{"compound": "ScTaO4", "space_group": "P-4m2", "system": "at 6 GPa", "method": "DFT-PBEsol", "volume [Å³ per atom]": 10}
{"compound": "Na2H2AsCl", "space_group": "Pm, no. 6", "method": "PET-OMat-S (machine-learned potential)", "volume [Å³ per atom]": 20}
{"compound": "Mo3ReS8", "space_group": "Imm2, no. 44", "system": "(001) in-plane biaxial strain of +2%", "method": "DFT (LDA)", "remark": "doubtful", "density of states within about 0.4 eV of the Fermi level [states/eV per atom]": 0.258}
{"compound": "Sr2HfMnO6", "space_group": "P4/mmm, no. 123", "system": "(001) in-plane biaxial strain of +2.4%", "method": "PW91", "remark": "not the ground state", "largest spin moment on one atom [μB]": 2.703}
{"compound": "W2O3Se3", "space_group": "Cmm2, no. 35", "system": "under an applied pressure of 1 GPa", "method": "PBE+D3(BJ)", "lattice constant a [Å]": 7.084, "lattice constant b [Å]": 9.574, "lattice constant c [Å]": 5.582, "density [g/cm³]": 5.724, "mean distance to the nearest neighbour [Å]": 2.037, "shortest distance from O to its first shell of neighbours [Å]": 1.712}
{"compound": "PbO", "system": "2D slab, uniaxially strained in-plane by +1.5%, normal to a shortest lattice vector", "method": "DFT (LDA)", "ionization potential [eV]": 5.1}
{"compound": "HfTa2Nb4N7", "space_group": "Cm, no. 8", "system": "(001) in-plane biaxial strain of -0.5%", "method": "PET-MAD-S 1.6 (machine-learned potential)", "energy relative to the unstrained cell [meV/atom]": 0.807, "mean in-plane stress, positive in tension [GPa]": -2.352}
{"compound": "Nb6AlSb", "space_group": "Pm-3, no. 200", "method": "DFT-PBE", "lattice constant a [Å]": 5.246, "density [g/cm³]": 8.120, "mean distance to the nearest neighbour [Å]": 2.658, "shortest distance from Sb to its first shell of neighbours [Å]": 2.946, "longest distance from Sb to its first shell of neighbours [Å]": 2.946}
{"compound": "ordered In0.5Ga0.5P", "space_group": "P3m1, no. 156", "measured": "In0.5Ga0.5P (alloy, F-43m): band gap = 1.9 eV (298 K, direct, random alloy (disordered Ga/In))", "method": "HSE06@PBE", "calculated band gap [eV]": 1.2}
{"compound": "h-BN", "space_group": "P63/mmc", "measured": "a = 2.5, c = 6.66 Å (hexagonal, 298 K), density = 2.27 g/cm³ (h-BN)", "method": "rVV10", "lattice constant a [Å]": 2.519, "lattice constant c [Å]": 6.655, "density [g/cm³]": 2.253, "mean distance to the nearest neighbour [Å]": 1.454, "shortest distance from B to its first shell of neighbours [Å]": 1.454, "longest distance from B to its first shell of neighbours [Å]": 1.454}
{"compound": "Ti5HfCN5", "space_group": "Cm, no. 8", "system": "uniaxial strain ε = +0.5% along [100]", "method": "PET-MAD-S 1.6 (machine-learned potential)", "volume [Å³ per atom]": 10}
{"compound": "HgBa2CuO4", "space_group": "P4/mmm", "system": "+1.5% uniaxial strain along [100]", "method": "MACE-MPA-0 (machine-learned potential)", "volume [Å³ per atom]": 19}
{"compound": "LiCu2", "space_group": "P-3m1", "method": "PBE+D3(BJ)", "volume [Å³ per atom]": 12}
{"compound": "Si3CO8", "space_group": "C2, no. 5", "method": "DFT-PBE", "mean distance from the C site to its 4 nearest neighbours [Å]": 1.399}
{"compound": "cuprite Cu2O", "system": "uniaxial ε_[001] = +1.5%, ε⊥ = 0", "measured": "unstrained Cu2O (cuprite, Pn-3m): band gap = 2.0 eV", "method": "HSEsol", "calculated smallest direct gap [eV]": 1.852}
{"compound": "CaCu2P2", "space_group": "I4/mmm, no. 139", "method": "DFT-PBEsol", "density of states within about 0.2 eV of the Fermi level [states/eV per atom]": 0.320, "Drude plasma energy (mean over directions) [eV]": 3.334, "Drude plasma energy (in the basal plane) [eV]": 3.212, "Drude plasma energy (along c) [eV]": 3.566, "resistivity times mean free path, ρλ (mean over directions) [10⁻¹⁶ Ω m²]": 22.10, "resistivity times mean free path, ρλ (in the basal plane) [10⁻¹⁶ Ω m²]": 26.23}